Calculated properties

compound  space group  system  theory  electronic DOS in a window of about ±0.2 eV centered on the Fermi energy [states/eV per atom]
CoTiNi2Ge4  Pm  biaxial ε_∥ = +3%, (100) plane  PBE+SOC  0.493